Simulation summary

Task: estimate the r2SCAN result for CeAu4Cd2 (space group I4/mmm).
Answer: largest sphere-integrated spin magnetisation 1.00 μB

Q: What does r2SCAN give for Ni7Pt (space group Fm-3m, #225)?
A: The ε_1 at 633 nm is -14 and the imaginary permittivity ε″ at 633 nm is 26.

Q: What does r2SCAN+U give for MgV4O8 (space group Cm, #8)?
A: The closest V–O contact distance is 1.76 Å and the closest Mg–O contact distance is 2.03 Å.

Task: estimate the r2SCAN result for Hf4WIn3 (space group P4/mmm, #123).
Answer: absorption cross section per particle volume (C_abs/V) for a small sphere immersed in water, 400 to 700 nm 12 μm²/μm³ and absorption cross section per particle volume (C_abs/V) for a small sphere immersed in water, 700 to 1350 nm 4.2 μm²/μm³

Task: estimate the r2SCAN+rVV10 result for La2InBi (space group Cmcm, #63).
Answer: average Bader volume of La 26.6 Å³, average Bader volume of In 38.8 Å³ and average Bader volume of Bi 48.1 Å³

Task: estimate the r2SCAN result for In14BiSb (space group Amm2, #38).
Answer: bare plasma frequency ω_pl 5.74 eV, v_F,rms 9.15 ×10⁵ m/s, resistivity–mean free path product (ρλ) 14.8 ×10⁻¹⁶ Ω m², minimum plasma energy ħω_p 5.17 eV, ħω_p (max) 6.24 eV and ρλ along the most favorable axis 13.5 ×10⁻¹⁶ Ω m²

Q: What does r2SCAN give for KCo2In9 (space group P6/mmm, #191)?
A: The hyperbolic bandwidth is 0.00 eV and the absorptive part ε_2 of the interband dielectric function averaged from 800 to 2500 nm is 36.

Q: What does r2SCAN give for Rh3Zn2 (space group P4/mmm)?
A: The L* is 84, the CIELAB red-green coordinate a* is -2, the b* is 4 and the C* (CIELAB color) is 4.

Q: What does r2SCAN+rVV10 give for C10H12O3N2 (space group P1, #1)?
A: The N 2p electron count per atom (filled states) is 3.6 and the occupied N 2p band center relative to the valence band maximum is -4.56 eV.

Task: estimate the r2SCAN+rVV10 result for LaTe2 (space group Pma2, #28).
Answer: DOS at E_F 0.093 per eV per atom

Task: estimate the r2SCAN result for NdCoSi (space group P4/nmm, #129).
Answer: largest local spin moment inside an atomic sphere, neglecting 4f moments 0.87 μB

Task: estimate the r2SCAN result for Ba5(O2)(PO4)3 (space group P63/m).
Answer: average Bader volume of Ba 23.8 Å³, average Bader volume of P 2.8 Å³ and average Bader volume of O 15.8 Å³